DFT results

| Formula | Symmetry | System | Method | Remark | Result |
|---|---|---|---|---|---|
| oxygen vacancy near the interface between Al2O3 and Ga-terminated GaAs(001) | - | 4.7 Å into the amorphous Al2O3 from interface 2, the lower cation-terminated (001) face of GaAs against Al2O3, at a site bonded to 4 Al | HSE | one site in one model; one charge is only metastable; includes a wider rearrangement of the stack; not converged with the cell's size; a lower structure may be missing; this method missed its lab check | trap energy E_T − E_V for the +2/+1 transition, with respect to the GaAs valence band 1.56 eV; E_C − E_t (+2/+1, GaAs) -0.31 eV; E_t − E_v (+2/+1), a-Al2O3 4.30 eV; (+2/+1) charge transition level below the CBM of amorphous Al2O3 1.14 eV |
| ceria (CeO2) | Fm-3m | Cr on Ce's site | r2SCAN with HSE06 band edges | a charge may not be stable; such peaks were too low in GaN; this method missed its lab check on levels | E_em (radiative h⁺ capture, initial charge 0) 0.87 eV |
| the reaction H2O* → OH* + H* on Ru(0001) precovered with 2.9 CH2CHCH2 per nm² | - | 1.02 nm² cell | r2SCAN+rVV10//rev-vdW-DF2 | not checked against measurements | reaction energy relative to isolated adsorbed species, without coadsorbate interactions -0.73 eV |
| clean AlAs(110) | - | reaction NH3(g) → NH2* + H* (dissociative adsorption; NH2 goes to the Al atom and H to the As atom) at two bonded surface atoms (bare Al and bare As), 1.36 nm² cell | HSE06-D3(BJ)//r2SCAN+rVV10 | not checked against measurements | binding energy of the reactant to the surface (negative if bound) -1.79 eV; final-state energy referenced to the separated reactants -0.34 eV |
| partially F-terminated AlN(0001) (three F to every four top Al atoms) | - | C atom (in C2H5Zn; bonded to 3 H and C) of reacted ZnEt2 (split into C2H5Zn (on F) and C2H5 (on Al)), areal coverage of 1.00 per square nanometer | HSE06 ΔSCF on r2SCAN+rVV10 geometries | its lab check passed, but had no case like this; the slab has an unscreened polarization field; the slab's own field lowers the top's lines by roughly 0.55 eV against the substrate's; other products may be lower | BE(C 1s) relative to E_vac of the surface prior to adsorption (single-line experimental calibration) 289.39 eV |
| α-alumina | R-3c | Si-Si pair (Si_Al–Si_Al), charge -1, spin 1/2, about C3 symmetry, nucleus: Al with 6 O at 1.84 to 2.03 Å, 3.16 Å from the atom with the most spin, mean of 3 alike | r2SCAN on HSE06 geometries | this charge is never the stable one | ²⁷Al C_Q 2.36 MHz; local spin population from Voronoi analysis 0.003 electrons |
| rutile tin dioxide | - | Sn-site Zn (Zn_Sn), charge 0, spin 1, about C2v symmetry, nucleus: O with 2 Sn at 2.14 to 2.16 Å and 1 Zn at 2.32 Å, with the most spin, mean of 2 alike | r2SCAN on HSE06 geometries | a lower, rearranged state exists | electric quadrupole interaction constant eQV_zz/h of O-17 -12.1 MHz; local spin population from Voronoi analysis 0.826 electrons |
| silicon (001)-2x1 passivated with hydrogen except at the sites involved | - | reaction GeH3SiH3(g) → GeH3* + SiH3* (dissociative adsorption) at the two atoms of one dimer (bare Si and bare Si), computational cell spanning 2.36 nm^2 | r2SCAN+rVV10 | - | equilibrium length of the product's newly created Ge-Si bond 2.37 angstrom; length of the new Si-Si bond in the product 2.33 Å |
| reaction of F⁻ with SiF3-CH2F in water that breaks the Si-C bond (cluster model of an as-made or post-plasma low-k film) | - | microsolvated by 3 extra waters, 1 mol/L etchant, associative route | ωB97M-V/SMD//B3LYP-D4 | this method missed its lab check | overall free-energy barrier ΔG‡ (25 °C, largest climb from the reactants or any earlier minimum) 119.6 kJ/mol; decadic logarithm of the Eyring–Polanyi rate per bond in s⁻¹ at 25 °C with etchant at 1 mol dm⁻³ -8.2; per-bond log_10(k_TST/L mol⁻¹ s⁻¹) at 25 °C in the dilute limit -1.8 |
| amorphous 2:1:2 indium-gallium-zinc oxide | - | Ga atom (bonded to 4 O; 2.80 Å from the defect) at an O vacancy (charge +2; the missing O was bonded to 1 In, 1 Ga and 1 Zn; nearest metals Zn at 2.7 Å, Zn at 2.7 Å, Ga at 2.8 Å, In at 3.1 Å and Ga at 3.6 Å) | LAK on r2SCAN geometries | such values missed their lab check; a learned potential made the glass; includes a lasting rearrangement of the glass; the sign means little, as η is near 1 | gallium-71 quadrupolar coupling C_Q -25.6 MHz |
| amorphous 3:1:2 indium-gallium-zinc oxide | - | O atom (of those within 4 Å) whose 1s level changes most at an O vacancy holding one H (charge -1; with two electrons trapped on metals) | LAK on r2SCAN geometries | such values missed their lab check; a learned potential made the glass; most sites may ionize in a larger cell; some sites aren't minima in HSE06; some sites include a lasting rearrangement of the glass; most sites are probably less stable than at charge +1 | average magnitude of C_Q = e²qQ/h for ¹⁷O across 22 sites 3.30 MHz; minimum magnitude of the ¹⁷O quadrupolar coupling constant C_Q over 22 sites 1.38 MHz; highest absolute value of C_Q(¹⁷O) across 22 sites 5.01 MHz; 1σ spread in the magnitude of C_Q(¹⁷O) across 22 sites 1.16 MHz; 4-site mean of the magnitude of C_Q = eQV_zz/h for O-17 bound to 2 In and 1 Ga 4.16 MHz; size of the quadrupole coupling C_Q of ¹⁷O, mean over the 3 sites where it's bonded to 2 In, 1 Ga and 1 Zn 1.93 MHz |
| P-4m2 phase of InAlP2 in which germanium substitutes for 12.5% of the indium atoms (1.4×10²¹ dopants per cm³) | - | ordered alloy supercell, periodic charge-neutral doping, pristine r2SCAN lattice constants, SOC not included | TASK on r2SCAN geometries | not checked against measurements | Ge contribution to the conduction band minimum 11 %; CB edge exchange splitting (minority spin minus majority spin) 0.077 eV |